First-principles data

CB electrons in orthorhombic Na2Mg2FeH8 (Pbam) was studied in HSE06 + spin-orbit coupling, where its Seebeck coefficient at 300 K and a carrier concentration of 1e+18 cm⁻³ equals -524 μV K⁻¹, its Seebeck coefficient at 300 K and a carrier concentration of 1e+19 cm⁻³ equals -330 μV K⁻¹, its Seebeck coefficient at 300 K and a carrier concentration of 1e+20 cm⁻³ equals -172 μV K⁻¹ and its Seebeck coefficient at 300 K and a carrier concentration of 1e+21 cm⁻³ equals -65 μV K⁻¹.
Within HSE06, holes in ErAgSi (P-62m) is found to have a Seebeck coefficient at 300 K and a carrier concentration of 1e+18 cm⁻³ of -18 μV K⁻¹, a Seebeck coefficient at 300 K and a carrier concentration of 1e+19 cm⁻³ of -18 μV K⁻¹, a Seebeck coefficient at 300 K and a carrier concentration of 1e+20 cm⁻³ of -16 μV K⁻¹ and a Seebeck coefficient at 300 K and a carrier concentration of 1e+21 cm⁻³ of 36 μV K⁻¹.
Within r²SCAN + spin-orbit coupling, CB electrons in orthorhombic Na2AuBi (Cmcm) (remark: The undoped crystal's own electrons and holes change the coefficient by 10 μV/K or more up to 10¹⁸ per cm³ at 300 K, up to 10¹⁹ at 600 K and up to 10²⁰ at 900 K, and the second set's often at heavier doping and lower temperature too. Those values hang on the gap, and on giving electrons and holes the same relaxation time. r2SCAN usually makes a gap too narrow. HSE06 gives these bands a gap of 0.39 eV) is found to have a Seebeck coefficient at 300 K and a carrier concentration of 1e+18 cm⁻³ of -418 μV K⁻¹, a Seebeck coefficient at 300 K and a carrier concentration of 1e+19 cm⁻³ of -241 μV K⁻¹, a Seebeck coefficient at 300 K and a carrier concentration of 1e+20 cm⁻³ of -82 μV K⁻¹ and a Seebeck coefficient at 300 K and a carrier concentration of 1e+21 cm⁻³ of -32 μV K⁻¹.
Within r²SCAN + spin-orbit coupling, p-type carriers in cubic Sc2GeSe4 (Fd-3m) (remark: The undoped crystal's own electrons and holes change the coefficient by 10 μV/K or more up to 10¹⁸ per cm³ at 600 K and up to 10¹⁹ at 900 K, and the second set's often at heavier doping and lower temperature too. Those values hang on the gap, and on giving electrons and holes the same relaxation time. r2SCAN usually makes a gap too narrow. HSE06 gives these bands a gap of 1.19 eV) is found to have a Seebeck coefficient at 300 K and a carrier concentration of 1e+18 cm⁻³ of 609 μV K⁻¹, a Seebeck coefficient at 300 K and a carrier concentration of 1e+19 cm⁻³ of 413 μV K⁻¹, a Seebeck coefficient at 300 K and a carrier concentration of 1e+20 cm⁻³ of 228 μV K⁻¹ and a Seebeck coefficient at 300 K and a carrier concentration of 1e+21 cm⁻³ of 71 μV K⁻¹.
CB electrons in orthorhombic perovskite NaZnF3 was studied in r²SCAN + spin-orbit coupling, where its Seebeck coefficient at 300 K and a carrier concentration of 1e+18 cm⁻³ equals -404 μV K⁻¹, its Seebeck coefficient at 300 K and a carrier concentration of 1e+19 cm⁻³ equals -214 μV K⁻¹ and its Seebeck coefficient at 300 K and a carrier concentration of 1e+20 cm⁻³ equals -68 μV K⁻¹.
Within HSE06 + spin-orbit coupling, p-type carriers in monoclinic Mg3Al14O24 (Cm) (remark: The holes are so heavy that they may hop rather than move in bands, which the calculation assumes) is found to have a Seebeck coefficient at 300 K and a carrier concentration of 1e+18 cm⁻³ of 724 μV K⁻¹, a Seebeck coefficient at 300 K and a carrier concentration of 1e+19 cm⁻³ of 526 μV K⁻¹, a Seebeck coefficient at 300 K and a carrier concentration of 1e+20 cm⁻³ of 327 μV K⁻¹ and a Seebeck coefficient at 300 K and a carrier concentration of 1e+21 cm⁻³ of 123 μV K⁻¹.
Within HSE06 + spin-orbit coupling, CB electrons in 3R-AgRhO2 is found to have a Seebeck coefficient at 300 K and a carrier concentration of 1e+18 cm⁻³ of -566 μV K⁻¹, a Seebeck coefficient at 300 K and a carrier concentration of 1e+19 cm⁻³ of -368 μV K⁻¹, a Seebeck coefficient at 300 K and a carrier concentration of 1e+20 cm⁻³ of -182 μV K⁻¹ and a Seebeck coefficient at 300 K and a carrier concentration of 1e+21 cm⁻³ of -54 μV K⁻¹.
CB electrons in tetragonal Nb2Ir2InSb (I-42d) was studied in r²SCAN + spin-orbit coupling (remark: The undoped crystal's own electrons and holes change the coefficient by 10 μV/K or more up to 10¹⁸ per cm³ at 600 K and up to 10¹⁹ at 900 K, and the second set's often at heavier doping and lower temperature too. Those values hang on the gap, and on giving electrons and holes the same relaxation time. HSE06 gives these bands a gap of 1.00 eV), where its Seebeck coefficient at 300 K and a carrier concentration of 1e+18 cm⁻³ equals -433 μV K⁻¹, its Seebeck coefficient at 300 K and a carrier concentration of 1e+19 cm⁻³ equals -248 μV K⁻¹, its Seebeck coefficient at 300 K and a carrier concentration of 1e+20 cm⁻³ equals -99 μV K⁻¹ and its Seebeck coefficient at 300 K and a carrier concentration of 1e+21 cm⁻³ equals -23 μV K⁻¹.
Within r²SCAN + spin-orbit coupling, p-type carriers in Ruddlesden-Popper Sr2ZrO4 (I4/mmm) is found to have a Seebeck coefficient at 300 K and a carrier concentration of 1e+18 cm⁻³ of 644 μV K⁻¹, a Seebeck coefficient at 300 K and a carrier concentration of 1e+19 cm⁻³ of 447 μV K⁻¹, a Seebeck coefficient at 300 K and a carrier concentration of 1e+20 cm⁻³ of 255 μV K⁻¹ and a Seebeck coefficient at 300 K and a carrier concentration of 1e+21 cm⁻³ of 100 μV K⁻¹.
CB electrons in monoclinic C7H2Ag2O6 (C2/c) was studied in r²SCAN + spin-orbit coupling (remark: The electrons are so heavy that they may hop rather than move in bands, which the calculation assumes), where its Seebeck coefficient at 300 K and a carrier concentration of 1e+18 cm⁻³ equals -773 μV K⁻¹, its Seebeck coefficient at 300 K and a carrier concentration of 1e+19 cm⁻³ equals -575 μV K⁻¹, its Seebeck coefficient at 300 K and a carrier concentration of 1e+20 cm⁻³ equals -376 μV K⁻¹ and its Seebeck coefficient at 300 K and a carrier concentration of 1e+21 cm⁻³ equals -179 μV K⁻¹.
Within r²SCAN + spin-orbit coupling, CB electrons in monoclinic BaPt2S4 (P21/m) is found to have a Seebeck coefficient at 300 K and a carrier concentration of 1e+18 cm⁻³ of -554 μV K⁻¹, a Seebeck coefficient at 300 K and a carrier concentration of 1e+19 cm⁻³ of -356 μV K⁻¹, a Seebeck coefficient at 300 K and a carrier concentration of 1e+20 cm⁻³ of -163 μV K⁻¹ and a Seebeck coefficient at 300 K and a carrier concentration of 1e+21 cm⁻³ of -29 μV K⁻¹.
P-type carriers in monoclinic Cu2CdSiSe3S (Cm) was studied in r²SCAN + spin-orbit coupling (remark: The undoped crystal's own electrons and holes change the coefficient by 10 μV/K or more up to 10¹⁸ per cm³ at 900 K, and the second set's often at heavier doping and lower temperature too. Those values hang on the gap, and on giving electrons and holes the same relaxation time. r2SCAN usually makes a gap too narrow. HSE06 gives these bands a gap of 1.64 eV), where its Seebeck coefficient at 300 K and a carrier concentration of 1e+18 cm⁻³ equals 572 μV K⁻¹, its Seebeck coefficient at 300 K and a carrier concentration of 1e+19 cm⁻³ equals 377 μV K⁻¹, its Seebeck coefficient at 300 K and a carrier concentration of 1e+20 cm⁻³ equals 204 μV K⁻¹ and its Seebeck coefficient at 300 K and a carrier concentration of 1e+21 cm⁻³ equals 90 μV K⁻¹.
Within HSE06 + spin-orbit coupling, CB electrons in stannite Cu2ZnSnSe4 is found to have a Seebeck coefficient at 300 K and a carrier concentration of 1e+18 cm⁻³ of -197 μV K⁻¹, a Seebeck coefficient at 300 K and a carrier concentration of 1e+19 cm⁻³ of -66 μV K⁻¹ and a Seebeck coefficient at 300 K and a carrier concentration of 1e+20 cm⁻³ of -51 μV K⁻¹.
Within r²SCAN + spin-orbit coupling, p-type carriers in tetragonal MgCdSe2 (P-4m2) is found to have a Seebeck coefficient at 300 K and a carrier concentration of 1e+18 cm⁻³ of 535 μV K⁻¹, a Seebeck coefficient at 300 K and a carrier concentration of 1e+19 cm⁻³ of 343 μV K⁻¹, a Seebeck coefficient at 300 K and a carrier concentration of 1e+20 cm⁻³ of 176 μV K⁻¹ and a Seebeck coefficient at 300 K and a carrier concentration of 1e+21 cm⁻³ of 63 μV K⁻¹.
Within HSE06 + spin-orbit coupling, p-type carriers in trigonal SrZrWO6 (P-31c) is found to have a Seebeck coefficient at 300 K and a carrier concentration of 1e+18 cm⁻³ of 716 μV K⁻¹, a Seebeck coefficient at 300 K and a carrier concentration of 1e+19 cm⁻³ of 518 μV K⁻¹, a Seebeck coefficient at 300 K and a carrier concentration of 1e+20 cm⁻³ of 320 μV K⁻¹ and a Seebeck coefficient at 300 K and a carrier concentration of 1e+21 cm⁻³ of 132 μV K⁻¹.
Holes in K2SiAs2 (Ibam) was studied in HSE06 + spin-orbit coupling, where its Seebeck coefficient at 300 K and a carrier concentration of 1e+18 cm⁻³ equals 554 μV K⁻¹, its Seebeck coefficient at 300 K and a carrier concentration of 1e+19 cm⁻³ equals 358 μV K⁻¹, its Seebeck coefficient at 300 K and a carrier concentration of 1e+20 cm⁻³ equals 178 μV K⁻¹ and its Seebeck coefficient at 300 K and a carrier concentration of 1e+21 cm⁻³ equals 59 μV K⁻¹.
Within r²SCAN + spin-orbit coupling, p-type carriers in tetragonal CuMg2GaS4 (I-42m) is found to have a Seebeck coefficient at 300 K and a carrier concentration of 1e+18 cm⁻³ of 738 μV K⁻¹, a Seebeck coefficient at 300 K and a carrier concentration of 1e+19 cm⁻³ of 541 μV K⁻¹, a Seebeck coefficient at 300 K and a carrier concentration of 1e+20 cm⁻³ of 349 μV K⁻¹ and a Seebeck coefficient at 300 K and a carrier concentration of 1e+21 cm⁻³ of 181 μV K⁻¹.
P-type carriers in monoclinic Li5TaO5 (C2/c) was studied in r²SCAN + spin-orbit coupling, where its Seebeck coefficient at 300 K and a carrier concentration of 1e+18 cm⁻³ equals 772 μV K⁻¹, its Seebeck coefficient at 300 K and a carrier concentration of 1e+19 cm⁻³ equals 574 μV K⁻¹, its Seebeck coefficient at 300 K and a carrier concentration of 1e+20 cm⁻³ equals 376 μV K⁻¹ and its Seebeck coefficient at 300 K and a carrier concentration of 1e+21 cm⁻³ equals 178 μV K⁻¹.
CB electrons in tetragonal SrS3 (P-421m) was studied in r²SCAN + spin-orbit coupling, where its Seebeck coefficient at 300 K and a carrier concentration of 1e+18 cm⁻³ equals -528 μV K⁻¹, its Seebeck coefficient at 300 K and a carrier concentration of 1e+19 cm⁻³ equals -332 μV K⁻¹, its Seebeck coefficient at 300 K and a carrier concentration of 1e+20 cm⁻³ equals -162 μV K⁻¹ and its Seebeck coefficient at 300 K and a carrier concentration of 1e+21 cm⁻³ equals -79 μV K⁻¹.
Within r²SCAN + spin-orbit coupling, electrons in skippenite (Bi2TeSe2) (R-3m) (remark: The undoped crystal's own electrons and holes change the coefficient by 10 μV/K or more up to 10¹⁸ per cm³ at 300 K, up to 10¹⁹ at 600 K and up to 10²⁰ at 900 K, and the second set's often at heavier doping and lower temperature too. Those values hang on the gap, and on giving electrons and holes the same relaxation time. r2SCAN usually makes a gap too narrow. HSE06 gives these bands a gap of 0.19 eV) is found to have a Seebeck coefficient at 300 K and a carrier concentration of 1e+18 cm⁻³ of -165 μV K⁻¹, a Seebeck coefficient at 300 K and a carrier concentration of 1e+19 cm⁻³ of -90 μV K⁻¹ and a Seebeck coefficient at 300 K and a carrier concentration of 1e+20 cm⁻³ of -43 μV K⁻¹.
Electrons in antiperovskite Sr3SbN (Pm-3m) was studied in HSE06 + spin-orbit coupling, where its Seebeck coefficient at 300 K and a carrier concentration of 1e+18 cm⁻³ equals -397 μV K⁻¹, its Seebeck coefficient at 300 K and a carrier concentration of 1e+19 cm⁻³ equals -209 μV K⁻¹ and its Seebeck coefficient at 300 K and a carrier concentration of 1e+20 cm⁻³ equals -70 μV K⁻¹.
CB electrons in trigonal Ba3Ga3NbSi2O14 (P321) was studied in r²SCAN + spin-orbit coupling, where its Seebeck coefficient at 300 K and a carrier concentration of 1e+18 cm⁻³ equals -604 μV K⁻¹, its Seebeck coefficient at 300 K and a carrier concentration of 1e+19 cm⁻³ equals -408 μV K⁻¹, its Seebeck coefficient at 300 K and a carrier concentration of 1e+20 cm⁻³ equals -224 μV K⁻¹ and its Seebeck coefficient at 300 K and a carrier concentration of 1e+21 cm⁻³ equals -73 μV K⁻¹.
Within r²SCAN + spin-orbit coupling, CB electrons in tetragonal Tl2HgSnTe4 (I-42m) (remark: The undoped crystal's own electrons and holes change the coefficient by 10 μV/K or more up to 10¹⁸ per cm³ at 300 K, up to 10¹⁹ at 600 K and up to 10¹⁹ at 900 K, and the second set's often at heavier doping and lower temperature too. Those values hang on the gap, and on giving electrons and holes the same relaxation time. r2SCAN usually makes a gap too narrow. HSE06 gives these bands a gap of 0.38 eV) is found to have a Seebeck coefficient at 300 K and a carrier concentration of 1e+18 cm⁻³ of -346 μV K⁻¹, a Seebeck coefficient at 300 K and a carrier concentration of 1e+19 cm⁻³ of -186 μV K⁻¹, a Seebeck coefficient at 300 K and a carrier concentration of 1e+20 cm⁻³ of -61 μV K⁻¹ and a Seebeck coefficient at 300 K and a carrier concentration of 1e+21 cm⁻³ of -38 μV K⁻¹.
CB electrons in tetragonal YBiV2O8 (I-4m2) was studied in HSE06 + spin-orbit coupling, where its Seebeck coefficient at 300 K and a carrier concentration of 1e+18 cm⁻³ equals -666 μV K⁻¹, its Seebeck coefficient at 300 K and a carrier concentration of 1e+19 cm⁻³ equals -468 μV K⁻¹, its Seebeck coefficient at 300 K and a carrier concentration of 1e+20 cm⁻³ equals -271 μV K⁻¹ and its Seebeck coefficient at 300 K and a carrier concentration of 1e+21 cm⁻³ equals -93 μV K⁻¹.